DFT results

1. Sn (tin) (P6$_{3}$/mmc, No. 194): r²SCAN unscreened free-carrier plasma energy ħω_p 9.98 eV, lowest bare plasma energy over all polarisations 9.86 eV, lowest-energy plasmon 13.38 eV, localised surface plasmon Q factor (−ε$_{1}$/ε$_{2}$) for 633 nm light 1.7, opaque-surface solar absorptance α$_{sol}$ 12 %, daylight transmittance of a 10 nm film 9 %
2. MgIr$_{2}$Si (Cmcm, No. 63): r²SCAN unscreened free-carrier plasma energy ħω_p 5.32 eV, lowest bare plasma energy over all polarisations 2.88 eV, lowest-energy plasmon 22.94 eV, opaque-surface solar absorptance α$_{sol}$ 43 %, daylight transmittance of a 10 nm film 31 %, hyperbolic window width 0.00 eV
3. LaY$_{2}$Pd$_{2}$Al$_{7}$ (R$\bar{3}$m, No. 166): r²SCAN unscreened free-carrier plasma energy ħω_p 4.03 eV, lowest bare plasma energy over all polarisations 3.13 eV, lowest-energy plasmon 14.27 eV, opaque-surface solar absorptance α$_{sol}$ 43 %, daylight transmittance of a 10 nm film 22 %, hyperbolic window width 0.00 eV
4. Ba2Au3Al4Sn (P-4m2): r²SCAN unscreened free-carrier plasma energy ħω_p 4.16 eV, lowest bare plasma energy over all polarisations 2.80 eV, lowest-energy plasmon 11.61 eV, localised surface plasmon Q factor (−ε$_{1}$/ε$_{2}$) for 633 nm light 0.32, opaque-surface solar absorptance α$_{sol}$ 39 %, daylight transmittance of a 10 nm film 29 %
5. SrAu$_{2}$Ga (Pnma, No. 62): r²SCAN unscreened free-carrier plasma energy ħω_p 3.14 eV, lowest bare plasma energy over all polarisations 2.07 eV, lowest-energy plasmon 11.04 eV, localised surface plasmon Q factor (−ε$_{1}$/ε$_{2}$) for 633 nm light 0.25, opaque-surface solar absorptance α$_{sol}$ 39 %, daylight transmittance of a 10 nm film 28 %
6. Pd5AuIn2 (Pbam): r²SCAN unscreened free-carrier plasma energy ħω_p 4.53 eV, lowest bare plasma energy over all polarisations 4.20 eV, localised surface plasmon Q factor (−ε$_{1}$/ε$_{2}$) for 633 nm light 0.44, opaque-surface solar absorptance α$_{sol}$ 37 %, daylight transmittance of a 10 nm film 21 %, hyperbolic window width 0.00 eV
7. MgAg$_{5}$In$_{2}$ (I4/mmm, No. 139): r²SCAN unscreened free-carrier plasma energy ħω_p 7.82 eV, lowest bare plasma energy over all polarisations 7.68 eV, lowest-energy plasmon 8.56 eV, localised surface plasmon Q factor (−ε$_{1}$/ε$_{2}$) for 633 nm light 2.3, opaque-surface solar absorptance α$_{sol}$ 19 %, daylight transmittance of a 10 nm film 34 %
8. La$_{2}$Y$_{2}$CSb$_{2}$ (I4/mmm, No. 139): r²SCAN+rVV10 unscreened free-carrier plasma energy ħω_p 2.81 eV, lowest bare plasma energy over all polarisations 2.56 eV, lowest-energy plasmon 13.85 eV, opaque-surface solar absorptance α$_{sol}$ 60 %, daylight transmittance of a 10 nm film 43 %, hyperbolic window width 0.00 eV